First-principles data

Task: estimate the HSE06 result for a pair made of a vacancy on the oxygen sublattice and carbon on the oxygen site (V_O–C_O) in baddeleyite-type HfO2 (on the O site with 3 Hf neighbours at a mean 2.08 Å and the O site with 3 Hf neighbours at a mean 2.08 Å, net spin 1 μB at charge +3 and 0 μB at charge +2, in a metastable form at charge +2) (remark: it has rearranged away from the named sites; one charge is never the lowest (negative U)).
Answer: ΔQ (+3/+2) 3.72 amu^½ Å and largest atom displacement on changing charge state, +3/+2 0.21 Å

Task: estimate the PBEsol ΔSCF on r²SCAN+rVV10 geometries result for a C atom (bonded to 3 H and Hf) of intact adsorbed HfCp2Me2 on dried amorphous SiO2, with strained, exposed Si and 1.4 free OH per nm² (coverage 0.69 per nm²) (remark: not checked against measurements; one small patch, and a learned potential made the glass; the surface is metastable, as it has a lower form; partly dissociated, with a bond stretched by over 18%; at best metastable, as a reacted form is lower).
Answer: core-level C 1s binding-energy shift (relative to C bonded to 3 H and Hf in gaseous HfCp2Me2) 1.50 eV

Task: estimate the r²SCAN on r²SCAN+rVV10 geometries result for the reaction Si-O + HCl → Si-Cl + H-O of one molecule with one Si-O bond in Al2SiO5 (amorphous) (at one 1.57 Å bond picked for a low transition state, with the attacked Si bonded to 4 O, and the leaving O to 1 Si and 1 Al at an angle of 134° to the bond) (remark: barely checked against measurements; a learned potential made the glass; probably about 0.2 eV too low, to judge by coupled cluster on molecules; the search is unsure in glasses with a metal; the attacked bond doesn't fully break; includes a lasting rearrangement of the glass).
Answer: E(TS) − E(free molecule) − E(empty glass) 1.19 eV

Task: estimate the r2SCAN result for a V_O–2H complex near the Al2O3/GaN(0001) interface (1.1 Å into the amorphous Al2O3 from interface 1, the Ga face, (0001), of GaN against Al2O3) (remark: one site in one model; includes a wider rearrangement of the stack; a lower structure may be missing; not checked against measurements).
Answer: binding energy (positive if bound) relative to 2 separate atoms of interstitial H 5.1 Å into the amorphous Al2O3 (Fermi level at mid-gap of GaN) -1.35 eV

Task: estimate the r²SCAN+rVV10 result for isolated V atom on substrate-free single-layer h-BN with a 21.8° misorientation tilt boundary of pentagons and heptagons having homonuclear N-N bonds (remark: this method missed its lab check).
Answer: binding energy at the most stable site, relative to the free atom (positive = bound) 2.79 eV, transition-state energy for penetration relative to the free atom 0.01 eV, ΔE at the most stable site vs. bulk V 2.12 eV, ΔETS for passing through the sheet (ref. bulk V) 4.92 eV, energy change from an adatom on the pristine sheet to the most stable site -2.13 eV and transition-state energy for passing through the sheet, relative to an adatom on the pristine sheet 0.68 eV

Task: estimate the r²SCAN on HSE06 geometries result for chromium on the zirconium site (Cr_Zr) in baddeleyite (ZrO2) (charge -1, spin 3/2, about C1 symmetry, nucleus: O with 1 Cr at 2.09 Å and 3 Zr at 2.15 to 2.26 Å, 2.09 Å from the atom with the most spin).
Answer: ¹⁷O quadrupole coupling constant -1.91 MHz and Voronoi spin population of the atom 0.010 electrons

Task: estimate the HISS + one-dimensional multiphonon theory with HSE06 coupling result for interstitial boron (B_i) in cubic C in No. 227 (net spin 0 μB at charge -1 and 1 μB at charge -2, in a metastable form at charge -1) (remark: the same atoms are lower as another defect; a lower electronic state was found; such values missed their lab check badly, and real capture can be far faster).
Answer: direct multiphonon electron capture cross-section at 300 K, charge state -1 4.9e-19 cm²

Q: What does HSE06 give for nickel on the boron site (Ni_B) in cubic BN in No. 216 (charge -1, spin 1, about Cs symmetry, nucleus: N with 3 B at 1.50 to 1.51 Å and 1 Ni at 1.82 Å, 1.82 Å from the atom with the most spin, mean of 2 alike)?
A: The ¹⁴N isotropic hyperfine coupling constant is 5.80 MHz, the dipolar hyperfine coupling T of ¹⁴N (A∥ = A_iso + 2T) is 3.18 MHz, the ¹⁴N quadrupole coupling constant e²qQ/h is -1.64 MHz, the EFG asymmetry (Vxx − Vyy)/Vzz is 0.12, the Voronoi spin population of the atom is 0.097 electrons and the net s-electron spin within the atom's projector augmented-wave sphere is 0.005 electrons.

Task: estimate the r2SCAN result for rock-salt GaN co-doped with 25 at.% Zn and 25 at.% Sn (cation basis) (stress-free, one quasi-random Ga24Zn12Sn12N48 cell) (remark: the same calculation in r2SCAN+rVV10 missed its lab check).
Answer: E − Ewz 627.4 meV per formula unit

Q: What does PBEsol + harmonic transition-state theory on rescaled r²SCAN geometries and vibrations give for C migration by the interstitial mechanism in NbN in P-6m2 (at rest C takes a site of N and pushes that atom out, in the fastest direction, within the (001) plane, under 1 bar each of CH4 and H2, as if the solution stayed dilute and no compound formed) (remark: not checked against measurements)?
A: The log₁₀[Φ/(atoms m⁻¹ s⁻¹)] at 100 °C is -78.1, the log₁₀[Φ/(atoms m⁻¹ s⁻¹)] at 400 °C is -30.8 and the log₁₀[Φ/(atoms m⁻¹ s⁻¹)] at 800 °C is -8.6.

Q: What does PBEsol on r²SCAN geometries give for Ir on Si's site in ZrSi2 in Cmcm (the lowest of the inequivalent sites, rich limits set by the pure elements or spontaneous vacancies, ignoring other compounds) (remark: not checked against measurements)?
A: The heat of solution of bulk iridium at the Zr-rich limit is -1.12 eV and the heat of solution of bulk iridium at the Si-rich limit is 0.02 eV.

Q: What does r²SCAN+rVV10 give for the reaction Si-CH3 + H2S → Si-SH + CH4 of one molecule with one Si-CH3 bond in hydrogenated amorphous silicon carbide (SiC:H) with 42% H (modelled as Si40C44H60) (at one 1.89 Å bond picked for a low product, with the attacked Si bonded to 4 C, and the leaving C to 3 H and 1 Si at angles of 104°, 109° and 122° to the bond, at the transition state) (remark: the glass is a bond-switching model; the highest of 2 saddles)?
A: The imag. freq. (rest of host fixed) is 724 cm⁻¹, the Si(attacked)–C(leaving) distance is 2.32 Å, the distance between the attacked Si and the S of the molecule is 4.99 Å, the distance between the S of the molecule and the transferred H is 1.87 Å and the distance between the leaving C and the transferred H is 1.29 Å.